DFT results

Compound; Space group; Theory; Remark; Cell volume per atom [Å^3/atom]
Zn2SeTe; I-42m; DFT-PBEsol; -; 25.1
Mn2Fe10Pt2CoNi; Imm2; DFT-PBEsol; -; 11.9
TiSiSb; P4/nmm; DFT-r2SCAN; -; 17.9
Pt8SeS7; P1; DFT-r2SCAN; -; 17.5
Al5NP4; I-4; GFN1-xTB (tight binding); -; 19.4
Fr2HgF2Cl2; I4/mmm; DFT-r2SCAN; -; 29.1
HfPdZn2; F-43m; SevenNet-0 (machine-learned potential); -; 16.3
Bi2As2Se3O4; Amm2; SevenNet-l3i5 (machine-learned potential); -; 18.2
Ta3MoIr8Co4; Cm; DFT-r2SCAN; -; 13.8
Nb4SnC2S; P-6m2; PET-OMat-S (machine-learned potential); -; 15.1
CuAgGeS3; P1; PET-OMAD-S (machine-learned potential); -; 19.6
PbHgSe2; P3m1; DFT-r2SCAN; -; 30.2
Cu3InP2O8; C2/m; DFT-PBEsol; -; 11.4
Rh6Ni5; P-1; DFT-PBEsol; -; 12.2
Cs2Sb2Al2O7; P-3m1; DFT (LDA); -; 18.3
SrMg2Ag4; I4/mmm; DFT-r2SCAN; -; 21.3
Au3AgSn2; Cmcm; DFT-r2SCAN; -; 22.0
TaMoNiAl; F-43m; DFT-PBEsol; -; 14.4
TaVB2; Pm; DFT-PBEsol; -; 10.1
Li5NBr2; Immm; DFT-PBEsol; -; 16.8
KMgCuSe2; P2/c; PET-OMat-S (machine-learned potential); -; 27.1
YNi4Sb2; P42/mnm; DFT-PBEsol; -; 15.7
Lu4Sn3GeO14; R-3m; DFT-PBEsol; -; 12.0
MgTeO4; P2/c; DFT-HSE06; -; 10.9
Hg2SeS; Cm; Stillinger-Weber (force field); -; 26.6
WInO4; P21/c; PET-OMAD-S (machine-learned potential); -; 12.1
La2OSe2; Cmc21; SevenNet-0 (machine-learned potential); -; 25.6
Ta4Pt4SiGe3; Pm; SevenNet-0 (machine-learned potential); doubtful: it relaxed to a cell whose proportions differ from the given one's by over 8%; 16.1
TaIr2Ga; I4/mmm; r2SCAN-L; -; 15.2
Al5P2Sb3; R3m; DFT-r2SCAN; -; 25.7
Hf3C2N; P-3m1; PET-OMAD-S (machine-learned potential); -; 12.0
La4HfTi2O12; R-3; DFT-HSE06; -; 12.7